Within DFT-r2SCAN, a Si dangling bond (backed by three Si, a model of the Pb1 centre) near the interface of SiO₂/Si(001) interface (0.6 Å into the Si from interface 2, total charge 0, reaction: Si-H → bare Si + H in a nearby bond) (remark: one path at one site in one model; only H's modes are counted; the same calculation in HSE06 missed its lab check) is found to have a zero-point energy contribution to the forward reaction barrier for hydrogen (¹H) of -0.064 eV, a forward-barrier shift from zero-point motion with deuterium of -0.045 eV, a change in reverse barrier height due to zero-point energy, H case of -0.062 eV, a zero-point energy correction to the reverse barrier for deuterium of -0.044 eV, a zero-point energy contribution to ΔE of reaction, with hydrogen of -0.001 eV and a ΔZPE of reaction for D of -0.001 eV.

O vacancy in the vicinity of the a-InGaZnO₄/a-SiO₂ interface (model no. 2) (1.8 Å into the amorphous SiO2 from interface 1, total charge 0, reaction: among the atoms of Si-Si + H2S, a step that breaks In-O, In-O, In-O, Zn-O, O-H, Si-S and S-H and forms Ga-O, In-O, In-O, In-O, In-O, In-S, Zn-S, Zn-O, O-H, Si-S and Si-H) was studied in DFT-r2SCAN (remark: one path at one site in one model; a more direct path may be much lower; may include a change elsewhere in the stack; the start is hardly a minimum; only H's modes are counted, with one too many at the saddle; not checked against measurements), where its zero-point energy contribution to the forward reaction barrier for hydrogen (¹H) equals -0.003 eV, its forward-barrier shift from zero-point motion with deuterium equals -0.002 eV, its change in reverse barrier height due to zero-point energy, H case equals -0.067 eV, its zero-point energy correction to the reverse barrier for deuterium equals -0.047 eV, its zero-point energy contribution to ΔE of reaction, with hydrogen equals 0.064 eV and its ΔZPE of reaction for D equals 0.045 eV.

Within DFT-r2SCAN, a regular Si-Si bond near the interface of SiO2 on Si0.75Ge0.25(001) strained to Si (1.6 Å into the Si0.75Ge0.25 from interface 1, total charge 0, reaction: Si-Si + HCl → Si-Cl + H-Si) (remark: one path at one site in one model; more than one step, with one saddle converged; only H's modes are counted; not checked against measurements) is found to have a zero-point energy contribution to the forward reaction barrier for hydrogen (¹H) of -0.089 eV, a forward-barrier shift from zero-point motion with deuterium of -0.063 eV, a change in reverse barrier height due to zero-point energy, H case of -0.094 eV, a zero-point energy correction to the reverse barrier for deuterium of -0.067 eV, a zero-point energy contribution to ΔE of reaction, with hydrogen of 0.006 eV and a ΔZPE of reaction for D of 0.004 eV.

Within DFT-r2SCAN, near-interfacial V_O in an amorphous Al₂O₃/SiO₂ bilayer, both layers amorphous (6.1 Å into the amorphous SiO2 from interface 1, total charge 0, reaction: among the atoms of Si-Si + H2, a step that breaks H-H and forms Si-H and Si-H) (remark: one path at one site in one model; a more direct path may be much lower; may include a change elsewhere in the stack; only H's modes are counted; not checked against measurements) is found to have a zero-point energy contribution to the forward reaction barrier for hydrogen (¹H) of 0.038 eV, a forward-barrier shift from zero-point motion with deuterium of 0.027 eV, a change in reverse barrier height due to zero-point energy, H case of -0.112 eV, a zero-point energy correction to the reverse barrier for deuterium of -0.079 eV, a zero-point energy contribution to ΔE of reaction, with hydrogen of 0.150 eV and a ΔZPE of reaction for D of 0.106 eV.

a dangling-bond center on nitrogen bonded to two silicon atoms in the interfacial region of SiO₂ on Si₃N₄ (4.9 Å into the amorphous Si3N4 from interface 1, total charge 0, reaction: N-H → bare N + H on a nearby anion) was studied in DFT-r2SCAN (remark: one path at one site in one model; only H's modes are counted; not checked against measurements), where its zero-point energy contribution to the forward reaction barrier for hydrogen (¹H) equals -0.129 eV, its forward-barrier shift from zero-point motion with deuterium equals -0.091 eV, its change in reverse barrier height due to zero-point energy, H case equals -0.143 eV, its zero-point energy correction to the reverse barrier for deuterium equals -0.101 eV, its zero-point energy contribution to ΔE of reaction, with hydrogen equals 0.014 eV and its ΔZPE of reaction for D equals 0.010 eV.

a Ge dangling bond back-bonded to three Ge atoms near the GeO₂/Ge(001) interface (1.5 Å into the Ge from interface 2, total charge +1, reaction: Ge-H + H on an anion → bare Ge + H2) was studied in DFT-r2SCAN (remark: one path at one site in one model; the reactants have a lower arrangement; only H's modes are counted; not checked against measurements), where its zero-point energy contribution to the forward reaction barrier for hydrogen (¹H) equals -0.118 eV, its forward-barrier shift from zero-point motion with deuterium equals -0.084 eV, its change in reverse barrier height due to zero-point energy, H case equals -0.008 eV, its zero-point energy correction to the reverse barrier for deuterium equals -0.005 eV, its zero-point energy contribution to ΔE of reaction, with hydrogen equals -0.111 eV and its ΔZPE of reaction for D equals -0.078 eV.

near-interface trivalent silicon (two Si back bonds, one O back bond), Al₂O₃ on Si(001) (0.6 Å into the Si from interface 1, the upper (001) face of Si against Al2O3, total charge 0, reaction: Si• + H2O → Si-OH + H) was studied in DFT-r2SCAN (remark: one path at one site in one model; the released atom ends up bonded, not free; an end point may not be fully relaxed; more than one step, with one saddle converged; the path dips below its start; only H's modes are counted; not checked against measurements), where its zero-point energy contribution to the forward reaction barrier for hydrogen (¹H) equals -0.223 eV, its forward-barrier shift from zero-point motion with deuterium equals -0.158 eV, its change in reverse barrier height due to zero-point energy, H case equals -0.087 eV, its zero-point energy correction to the reverse barrier for deuterium equals -0.061 eV, its zero-point energy contribution to ΔE of reaction, with hydrogen equals -0.137 eV and its ΔZPE of reaction for D equals -0.097 eV.

near-interfacial V_O in an amorphous HfO₂/In₂O₃ bilayer, both layers amorphous (2.6 Å into the amorphous In2O3 from interface 2, total charge +1, reaction: H in the O vacancy → the vacancy + H on a nearby anion) was studied in DFT-r2SCAN (remark: one path at one site in one model; may include a change elsewhere in the stack; only H's modes are counted; not checked against measurements), where its zero-point energy contribution to the forward reaction barrier for hydrogen (¹H) equals -0.082 eV, its forward-barrier shift from zero-point motion with deuterium equals -0.058 eV, its change in reverse barrier height due to zero-point energy, H case equals -0.212 eV, its zero-point energy correction to the reverse barrier for deuterium equals -0.150 eV, its zero-point energy contribution to ΔE of reaction, with hydrogen equals 0.130 eV and its ΔZPE of reaction for D equals 0.092 eV.

Si dangling bond back-bonded to one Ge, one O and one Si near the interface of HfO₂/SiO₂ on Si₀.₇₅Ge₀.₂₅(001) pseudomorphically strained to Si (0.6 Å into the Si0.75Ge0.25 from interface 1, the upper (001) face of Si0.75Ge0.25 against SiO2, total charge 0, reaction: Si• + H2S → Si-SH + H) was studied in DFT-r2SCAN (remark: one path at one site in one model; the released atom ends up bonded, not free; more than one step, with one saddle converged; only H's modes are counted, with one too many at the saddle; not checked against measurements), where its zero-point energy contribution to the forward reaction barrier for hydrogen (¹H) equals 0.012 eV, its forward-barrier shift from zero-point motion with deuterium equals 0.009 eV, its change in reverse barrier height due to zero-point energy, H case equals 0.074 eV, its zero-point energy correction to the reverse barrier for deuterium equals 0.053 eV, its zero-point energy contribution to ΔE of reaction, with hydrogen equals -0.062 eV and its ΔZPE of reaction for D equals -0.044 eV.

a regular Al-Sn bond near the interface of amorphous Al2O3 on SnO(001) (0.7 Å into the SnO from interface 1, total charge 0, reaction: Al-Sn + H2O → Al-OH + H-Sn) was studied in r2SCAN+rVV10 (remark: one path at one site in one model; an end point may not be fully relaxed; the reactants have a lower arrangement; only H's modes are counted; not checked against measurements), where its zero-point energy contribution to the forward reaction barrier for hydrogen (¹H) equals -0.168 eV, its forward-barrier shift from zero-point motion with deuterium equals -0.119 eV, its change in reverse barrier height due to zero-point energy, H case equals -0.067 eV, its zero-point energy correction to the reverse barrier for deuterium equals -0.047 eV, its zero-point energy contribution to ΔE of reaction, with hydrogen equals -0.101 eV and its ΔZPE of reaction for D equals -0.072 eV.

an O vacancy near the interface of HfO2/SiO2 on Si(001) (0.4 Å into the amorphous SiO2 from interface 3, the second interface of SiO2 with HfO2, total charge +1, reaction: H in the O vacancy → the vacancy + H on a nearby anion) was studied in DFT-r2SCAN (remark: one path at one site in one model; only H's modes are counted; not checked against measurements), where its zero-point energy contribution to the forward reaction barrier for hydrogen (¹H) equals -0.086 eV, its forward-barrier shift from zero-point motion with deuterium equals -0.061 eV, its change in reverse barrier height due to zero-point energy, H case equals -0.153 eV, its zero-point energy correction to the reverse barrier for deuterium equals -0.108 eV, its zero-point energy contribution to ΔE of reaction, with hydrogen equals 0.067 eV and its ΔZPE of reaction for D equals 0.047 eV.

a regular Si-O bond near the interface of SiO2 on the polar faces of 4H-SiC (0.1 Å into the amorphous SiO2 from interface 1, the Si face, (0001), of 4H-SiC against SiO2, total charge 0, reaction: Si-O + H2 → Si-H + H-O) was studied in DFT-r2SCAN (remark: one path at one site in one model; the reactants have a lower arrangement; only H's modes are counted; not checked against measurements), where its zero-point energy contribution to the forward reaction barrier for hydrogen (¹H) equals -0.045 eV, its forward-barrier shift from zero-point motion with deuterium equals -0.032 eV, its change in reverse barrier height due to zero-point energy, H case equals -0.136 eV, its zero-point energy correction to the reverse barrier for deuterium equals -0.096 eV, its zero-point energy contribution to ΔE of reaction, with hydrogen equals 0.090 eV and its ΔZPE of reaction for D equals 0.064 eV.

Within DFT-r2SCAN, a regular Si-O bond near the interface of monoclinic HfO2(001) on amorphous SiO2 (0.6 Å into the amorphous SiO2 from interface 1, total charge 0, reaction: Si-O + H2O → Si-OH + H-O) (remark: one path at one site in one model; the bonds that change differ from those named; only H's modes are counted; not checked against measurements) is found to have a zero-point energy contribution to the forward reaction barrier for hydrogen (¹H) of -0.137 eV, a forward-barrier shift from zero-point motion with deuterium of -0.097 eV, a change in reverse barrier height due to zero-point energy, H case of -0.119 eV, a zero-point energy correction to the reverse barrier for deuterium of -0.084 eV, a zero-point energy contribution to ΔE of reaction, with hydrogen of -0.018 eV and a ΔZPE of reaction for D of -0.013 eV.

a Ga DB backed by three N atoms near the GaN(1-100)/SiO₂ interface (0.7 Å into the GaN from interface 1, total charge 0, reaction: Ga• + H2 → Ga-H + H) was studied in DFT-r2SCAN (remark: one path at one site in one model; the end was held apart, and is no minimum; a doubtful saddle; no saddle lies above both ends; only H's modes are counted; not checked against measurements), where its zero-point energy contribution to the forward reaction barrier for hydrogen (¹H) equals -0.137 eV, its forward-barrier shift from zero-point motion with deuterium equals -0.097 eV, its change in reverse barrier height due to zero-point energy, H case equals 0.000 eV, its zero-point energy correction to the reverse barrier for deuterium equals 0.000 eV, its zero-point energy contribution to ΔE of reaction, with hydrogen equals -0.137 eV and its ΔZPE of reaction for D equals -0.097 eV.

Si dangling bond back-bonded to one Ge, one O and one Si near the interface of HfO₂/SiO₂ on Si₀.₅Ge₀.₅(001) pseudomorphically strained to Si (0.7 Å into the Si0.5Ge0.5 from interface 1, the upper (001) face of Si0.5Ge0.5 against SiO2, total charge 0, reaction: Si• + H2 → Si-H + H) was studied in DFT-r2SCAN (remark: one path at one site in one model; the released atom ends up bonded, not free; only H's modes are counted; the same calculation in HSE06 missed its lab check), where its zero-point energy contribution to the forward reaction barrier for hydrogen (¹H) equals -0.101 eV, its forward-barrier shift from zero-point motion with deuterium equals -0.071 eV, its change in reverse barrier height due to zero-point energy, H case equals -0.155 eV, its zero-point energy correction to the reverse barrier for deuterium equals -0.110 eV, its zero-point energy contribution to ΔE of reaction, with hydrogen equals 0.054 eV and its ΔZPE of reaction for D equals 0.038 eV.

near-interfacial V_O in an amorphous HfO₂/InGa₃Zn₂O₈ bilayer, both layers amorphous (2.0 Å into the amorphous HfO2 from interface 2, total charge 0, reaction: the O vacancy + H2 → 2 H on its cations) was studied in DFT-r2SCAN (remark: one path at one site in one model; may include a change elsewhere in the stack; only H's modes are counted; not checked against measurements), where its zero-point energy contribution to the forward reaction barrier for hydrogen (¹H) equals -0.081 eV, its forward-barrier shift from zero-point motion with deuterium equals -0.058 eV, its change in reverse barrier height due to zero-point energy, H case equals -0.056 eV, its zero-point energy correction to the reverse barrier for deuterium equals -0.040 eV, its zero-point energy contribution to ΔE of reaction, with hydrogen equals -0.025 eV and its ΔZPE of reaction for D equals -0.018 eV.

Within DFT-r2SCAN, near-interfacial V_O in an amorphous ZrO₂/Al₂O₃ bilayer, both layers amorphous (0.1 Å into the amorphous Al2O3 from interface 1, total charge +2, reaction: H in the O vacancy + H on a nearby anion → the vacancy + H2) (remark: one path at one site in one model; only H's modes are counted, with one too many at the saddle; not checked against measurements) is found to have a zero-point energy contribution to the forward reaction barrier for hydrogen (¹H) of -0.083 eV, a forward-barrier shift from zero-point motion with deuterium of -0.059 eV, a change in reverse barrier height due to zero-point energy, H case of -0.014 eV, a zero-point energy correction to the reverse barrier for deuterium of -0.010 eV, a zero-point energy contribution to ΔE of reaction, with hydrogen of -0.069 eV and a ΔZPE of reaction for D of -0.049 eV.

Within DFT-r2SCAN, an O vacancy near the interface of amorphous HfO2 on amorphous InGaZn4O7 (6.7 Å into the amorphous InGaZn4O7 from interface 1, total charge +2, reaction: H in the O vacancy + H on a nearby anion → the vacancy + H2) (remark: one path at one site in one model; an end point may not be fully relaxed; may include a change elsewhere in the stack; the reactants have a lower arrangement; only H's modes are counted, with one too many at the saddle; not checked against measurements) is found to have a zero-point energy contribution to the forward reaction barrier for hydrogen (¹H) of -0.109 eV, a forward-barrier shift from zero-point motion with deuterium of -0.077 eV, a change in reverse barrier height due to zero-point energy, H case of -0.022 eV, a zero-point energy correction to the reverse barrier for deuterium of -0.016 eV, a zero-point energy contribution to ΔE of reaction, with hydrogen of -0.087 eV and a ΔZPE of reaction for D of -0.062 eV.

Within DFT-r2SCAN, an As• defect bonded to one each of Al, Ga and In near the Al₂O₃/In₀.₅Ga₀.₅As(001) (As-terminated) interface (1.1 Å into the In0.5Ga0.5As from interface 1, the upper As-terminated (001) face of In0.5Ga0.5As against Al2O3, total charge +1, reaction: As-H + H in a bond of the channel → bare As + H2) (remark: one path at one site in one model; the bonds that change differ from those named; only H's modes are counted; not checked against measurements) is found to have a zero-point energy contribution to the forward reaction barrier for hydrogen (¹H) of -0.083 eV, a forward-barrier shift from zero-point motion with deuterium of -0.059 eV, a change in reverse barrier height due to zero-point energy, H case of -0.064 eV, a zero-point energy correction to the reverse barrier for deuterium of -0.045 eV, a zero-point energy contribution to ΔE of reaction, with hydrogen of -0.019 eV and a ΔZPE of reaction for D of -0.013 eV.

Si₃N₄/Si(001) interface with a nearby nitrogen vacancy (0.3 Å into the amorphous Si3N4 from interface 1, total charge +1, reaction: among the atoms of the N vacancy + H2, a step that breaks H-H and forms Si-H, Si-N and Si-H) was studied in DFT-r2SCAN (remark: one path at one site in one model; a more direct path may be much lower; only H's modes are counted; not checked against measurements), where its zero-point energy contribution to the forward reaction barrier for hydrogen (¹H) equals -0.024 eV, its forward-barrier shift from zero-point motion with deuterium equals -0.017 eV, its change in reverse barrier height due to zero-point energy, H case equals -0.094 eV, its zero-point energy correction to the reverse barrier for deuterium equals -0.067 eV, its zero-point energy contribution to ΔE of reaction, with hydrogen equals 0.070 eV and its ΔZPE of reaction for D equals 0.049 eV.

an N DB with three Ga back bonds near the SiO₂/Al₀.₂₅Ga₀.₇₅N interfaces on the polar faces (1.0 Å into the Al0.25Ga0.75N from interface 2, the N face, (000-1), of Al0.25Ga0.75N against SiO2, total charge 0, reaction: N• + H2 → N-H + H) was studied in DFT-r2SCAN (remark: one path at one site in one model; only H's modes are counted; not checked against measurements), where its zero-point energy contribution to the forward reaction barrier for hydrogen (¹H) equals -0.094 eV, its forward-barrier shift from zero-point motion with deuterium equals -0.067 eV, its change in reverse barrier height due to zero-point energy, H case equals -0.062 eV, its zero-point energy correction to the reverse barrier for deuterium equals -0.044 eV, its zero-point energy contribution to ΔE of reaction, with hydrogen equals -0.032 eV and its ΔZPE of reaction for D equals -0.023 eV.

a Si dangling bond (backed by three Si) near the interface of HfO2 on Si(001) (0.6 Å into the Si from interface 1, the upper (001) face of Si against HfO2, total charge 0, reaction: among the atoms of Si• + HF, a step that breaks Si-Si, Hf-F and O-H and forms Si-F, Si-H and O-Hf) was studied in DFT-r2SCAN (remark: one path at one site in one model; a more direct path may be much lower; an end point may not be fully relaxed; more than one step, with one saddle converged; the path dips below its end; only H's modes are counted, with one too many at the saddle; not checked against measurements), where its zero-point energy contribution to the forward reaction barrier for hydrogen (¹H) equals -0.049 eV, its forward-barrier shift from zero-point motion with deuterium equals -0.035 eV, its change in reverse barrier height due to zero-point energy, H case equals 0.028 eV, its zero-point energy correction to the reverse barrier for deuterium equals 0.020 eV, its zero-point energy contribution to ΔE of reaction, with hydrogen equals -0.078 eV and its ΔZPE of reaction for D equals -0.055 eV.

Within DFT-r2SCAN, a regular O atom near the interface of amorphous Al2O3 on β-Ga2O3(-201) (1.9 Å into the amorphous Al2O3 from interface 2, total charge +1, reaction: O-H → H on another O, sought towards the channel's middle) (remark: one path at one site in one model; only H's modes are counted, with one too many at the saddle; not checked against measurements) is found to have a zero-point energy contribution to the forward reaction barrier for hydrogen (¹H) of -0.112 eV, a forward-barrier shift from zero-point motion with deuterium of -0.079 eV, a change in reverse barrier height due to zero-point energy, H case of -0.110 eV, a zero-point energy correction to the reverse barrier for deuterium of -0.078 eV, a zero-point energy contribution to ΔE of reaction, with hydrogen of -0.001 eV and a ΔZPE of reaction for D of -0.001 eV.

Within DFT-r2SCAN, an As dangling bond (backed by two Ga) near the interface of Al2O3 on As-terminated GaAs(001) (0.7 Å into the GaAs from interface 1, the upper As-terminated (001) face of GaAs against Al2O3, total charge 0, reaction: As• + H2 → As-H + H) (remark: one path at one site in one model; a route with other bond changes is lower; the released atom ends up bonded, not free; only H's modes are counted; not checked against measurements) is found to have a zero-point energy contribution to the forward reaction barrier for hydrogen (¹H) of -0.107 eV, a forward-barrier shift from zero-point motion with deuterium of -0.076 eV, a change in reverse barrier height due to zero-point energy, H case of -0.122 eV, a zero-point energy correction to the reverse barrier for deuterium of -0.087 eV, a zero-point energy contribution to ΔE of reaction, with hydrogen of 0.015 eV and a ΔZPE of reaction for D of 0.011 eV.

Within DFT-r2SCAN, trivalent Si center back-bonded to two N atoms and one O atom near the Si(001)/Si₂N₂O interface (3.5 Å into the amorphous Si2N2O from interface 1, total charge 0, reaction: Si-H + H′2 → Si-H′ + HH′) (remark: one path at one site in one model; only H's modes are counted; not checked against measurements) is found to have a zero-point energy contribution to the forward reaction barrier for hydrogen (¹H) of -0.052 eV, a forward-barrier shift from zero-point motion with deuterium of -0.037 eV, a change in reverse barrier height due to zero-point energy, H case of 0.004 eV, a zero-point energy correction to the reverse barrier for deuterium of 0.003 eV, a zero-point energy contribution to ΔE of reaction, with hydrogen of -0.056 eV and a ΔZPE of reaction for D of -0.040 eV.

an O vacancy near the interface of amorphous HfO2 on amorphous Al2O3 (0.9 Å into the amorphous Al2O3 from interface 1, total charge 0, reaction: the O vacancy + H2 → 2 H on its cations) was studied in DFT-r2SCAN (remark: one path at one site in one model; the products have a lower arrangement; only H's modes are counted; not checked against measurements), where its zero-point energy contribution to the forward reaction barrier for hydrogen (¹H) equals -0.115 eV, its forward-barrier shift from zero-point motion with deuterium equals -0.081 eV, its change in reverse barrier height due to zero-point energy, H case equals -0.066 eV, its zero-point energy correction to the reverse barrier for deuterium equals -0.047 eV, its zero-point energy contribution to ΔE of reaction, with hydrogen equals -0.048 eV and its ΔZPE of reaction for D equals -0.034 eV.

a regular O atom near the interface of amorphous Al2O3 on amorphous InGaZnO4 (2.5 Å into the amorphous InGaZnO4 from interface 2, total charge +1, reaction: O-H → H on another O, sought towards the channel's middle) was studied in DFT-r2SCAN (remark: one path at one site in one model; only H's modes are counted; not checked against measurements), where its zero-point energy contribution to the forward reaction barrier for hydrogen (¹H) equals -0.138 eV, its forward-barrier shift from zero-point motion with deuterium equals -0.098 eV, its change in reverse barrier height due to zero-point energy, H case equals -0.144 eV, its zero-point energy correction to the reverse barrier for deuterium equals -0.102 eV, its zero-point energy contribution to ΔE of reaction, with hydrogen equals 0.006 eV and its ΔZPE of reaction for D equals 0.004 eV.

a Ge dangling bond (backed by two Ge and one O) near the interface of SiO2 on Ge(001) (0.6 Å into the Ge from interface 1, total charge 0, reaction: Ge• + H2 → Ge-H + H) was studied in DFT-r2SCAN (remark: one path at one site in one model; the released atom ends up bonded, not free; only H's modes are counted; not checked against measurements), where its zero-point energy contribution to the forward reaction barrier for hydrogen (¹H) equals -0.099 eV, its forward-barrier shift from zero-point motion with deuterium equals -0.070 eV, its change in reverse barrier height due to zero-point energy, H case equals -0.120 eV, its zero-point energy correction to the reverse barrier for deuterium equals -0.085 eV, its zero-point energy contribution to ΔE of reaction, with hydrogen equals 0.021 eV and its ΔZPE of reaction for D equals 0.015 eV.

Within DFT-r2SCAN, V_O near the a-Al₂O₃/bixbyite-In₂O₃(001) interface (2.4 Å into the bixbyite In2O3 from interface 1, total charge +2, reaction: H in the O vacancy + H on a nearby anion → the vacancy + H2) (remark: one path at one site in one model; the reactants have a lower arrangement; only H's modes are counted; not checked against measurements) is found to have a zero-point energy contribution to the forward reaction barrier for hydrogen (¹H) of -0.107 eV, a forward-barrier shift from zero-point motion with deuterium of -0.076 eV, a change in reverse barrier height due to zero-point energy, H case of -0.073 eV, a zero-point energy correction to the reverse barrier for deuterium of -0.051 eV, a zero-point energy contribution to ΔE of reaction, with hydrogen of -0.034 eV and a ΔZPE of reaction for D of -0.024 eV.

Within DFT-r2SCAN, a single oxygen vacancy near the interface between (100)-oriented orthorhombic Hf₀.₅Zr₀.₅O₂ and the amorphous SiO₂ beneath it (5.9 Å into the orthorhombic Hf0.5Zr0.5O2 from interface 1, total charge +1, reaction: H in the O vacancy → the vacancy + H on a nearby anion) (remark: one path at one site in one model; only H's modes are counted, with one too many at the saddle; not checked against measurements) is found to have a zero-point energy contribution to the forward reaction barrier for hydrogen (¹H) of 0.020 eV, a forward-barrier shift from zero-point motion with deuterium of 0.014 eV, a change in reverse barrier height due to zero-point energy, H case of -0.087 eV, a zero-point energy correction to the reverse barrier for deuterium of -0.061 eV, a zero-point energy contribution to ΔE of reaction, with hydrogen of 0.107 eV and a ΔZPE of reaction for D of 0.076 eV.

Within DFT-r2SCAN, an N dangling bond (backed by three Ga) near the interface of Al2O3 on GaN(0001) (1.1 Å into the GaN from interface 2, the N face, (000-1), of GaN against Al2O3, total charge 0, reaction: N-H + H′2 → N-H′ + HH′) (remark: one path at one site in one model; only H's modes are counted, with one too many at the saddle; not checked against measurements) is found to have a zero-point energy contribution to the forward reaction barrier for hydrogen (¹H) of -0.123 eV, a forward-barrier shift from zero-point motion with deuterium of -0.087 eV, a change in reverse barrier height due to zero-point energy, H case of -0.123 eV, a zero-point energy correction to the reverse barrier for deuterium of -0.087 eV, a zero-point energy contribution to ΔE of reaction, with hydrogen of 0.000 eV and a ΔZPE of reaction for D of 0.000 eV.

a threefold-coordinated N with a dangling bond (bonded to three Ga) near the Al₂SiO₅/GaN(0001) interface (1.1 Å into the GaN from interface 2, the N face, (000-1), of GaN against Al2SiO5, total charge +1, reaction: among the atoms of N-H + H on an anion, a step that breaks N-H, Al-O, O-H, O-Al, Al-O and Al-O and forms N-H, Al-O, O-Al, Al-O, O-Al and O-H) was studied in DFT-r2SCAN (remark: one path at one site in one model; a more direct path may be much lower; an end point may not be fully relaxed; more than one step, with one saddle converged; the path dips below its start; only H's modes are counted; not checked against measurements), where its zero-point energy contribution to the forward reaction barrier for hydrogen (¹H) equals -0.157 eV, its forward-barrier shift from zero-point motion with deuterium equals -0.111 eV, its change in reverse barrier height due to zero-point energy, H case equals -0.160 eV, its zero-point energy correction to the reverse barrier for deuterium equals -0.114 eV, its zero-point energy contribution to ΔE of reaction, with hydrogen equals 0.003 eV and its ΔZPE of reaction for D equals 0.002 eV.